DFT results

crystal; symmetry; theory; N_3d(EF) of Ti in states/(eV·Ti atom); N_3d(EF) of Zn in states/(eV·Zn atom); N_6s(EF) of Bi in states/(eV·Bi atom); N_6p(EF) of Bi in states/(eV·Bi atom)
Bi2ZnTi9; No. 123; r2SCAN; 0.97; 0.020; 0.010; 0.12